Simulation summary

RPBE + transition-state theory with r²SCAN vibrations run on Al3Ni (Pnma), 0.2 at.% excess Ni (remark: the same calculation in r2SCAN missed its lab check on diffusion in compounds; leaves out a mechanism that could be faster; a lower path may exist) finished: Arrhenius activation energy at 300 °C of the net-transport (not tracer) diffusivity of Ni (along b) = 1.10 eV, log10 of the net-transport (not tracer) diffusivity of Ni in cm²/s at 100 °C (along b) = -18.6, log10 of the net-transport (not tracer) diffusivity of Ni in cm²/s at 300 °C (along b) = -13.4, log10 of the net-transport (not tracer) diffusivity of Ni in cm²/s at 400 °C (along b) = -12.0
RPBE + transition-state theory with r²SCAN vibrations run on Al3Ni2 (P-3m1, #164), ideal stoichiometry (remark: the same calculation in r2SCAN missed its lab check on diffusion in compounds; leaves out a mechanism that could be faster; a lower path may exist) finished: Arrhenius activation energy at 300 °C of the net-transport (not tracer) diffusivity of Ni (in the basal plane) = 2.84 eV, log10 of the net-transport (not tracer) diffusivity of Ni in cm²/s at 100 °C (in the basal plane) = -38.6, log10 of the net-transport (not tracer) diffusivity of Ni in cm²/s at 300 °C (in the basal plane) = -25.2, log10 of the net-transport (not tracer) diffusivity of Ni in cm²/s at 400 °C (in the basal plane) = -21.5
r²SCAN + transition-state theory with r²SCAN vibrations run on Al3Ni5 (Cmmm, #65), stoichiometric, a < b (remark: this method missed its lab check on diffusion in compounds; a lower path may exist) finished: Arrhenius activation energy at 300 °C of the net-transport (not tracer) diffusivity of Ni (along c) = 3.03 eV, log10 of the net-transport (not tracer) diffusivity of Ni in cm²/s at 100 °C (along c) = -42.1, log10 of the net-transport (not tracer) diffusivity of Ni in cm²/s at 300 °C (along c) = -27.9, log10 of the net-transport (not tracer) diffusivity of Ni in cm²/s at 400 °C (along c) = -23.9, prefactor of the net-transport (not tracer) diffusivity of Ni (along c) = 0.06 cm²/s, activation volume of the net-transport (not tracer) diffusivity of Ni (along c) = 0.87 atomic volumes
RPBE + transition-state theory with r²SCAN vibrations run on NiSi (Pnma), 0.2 at.% excess Ni (remark: the same calculation in r2SCAN missed its lab check on diffusion in compounds; a lower path may exist) finished: Arrhenius activation energy at 300 °C of the net-transport (not tracer) diffusivity of Ni (along c) = 2.25 eV, log10 of the net-transport (not tracer) diffusivity of Ni in cm²/s at 100 °C (along c) = -30.9, log10 of the net-transport (not tracer) diffusivity of Ni in cm²/s at 300 °C (along c) = -20.3, log10 of the net-transport (not tracer) diffusivity of Ni in cm²/s at 400 °C (along c) = -17.3